Simulation summary

Formula; Space group; Case; Theory; Result
Gd2CuO4; I4/mmm; -1.5% uniaxial strain along [110], other dimensions held; DFT (PBEsol); "mean distance to the nearest neighbour 2.107 Å; shortest distance from Gd to its first shell of neighbours 2.251 Å; longest distance from Gd to its first shell of neighbours 2.251 Å"
MnZn3; P4/mmm; +2.25% biaxial strain in the (100) plane, other dimensions held; DFT (PBE); "mean distance to the nearest neighbour 2.696 Å; shortest distance from Zn to its first shell of neighbours 2.696 Å; longest distance from Zn to its first shell of neighbours 2.773 Å"
La3Tl; Pm-3m, cubic; (001) in-plane biaxial strain of +1.5%, no out-of-plane cell relaxation; DFT (PBEsol); "mean distance to the nearest neighbour 3.540 Å; shortest distance from La to its first shell of neighbours 3.540 Å; longest distance from La to its first shell of neighbours 3.566 Å"
NbNiSi2; I-4m2, tetragonal; lattice fixed to that of NbNiAl2; DFT (PBE); "mean distance to the nearest neighbour 2.690 Å; mean distance from the Si site to its 12 nearest neighbours 2.761 Å"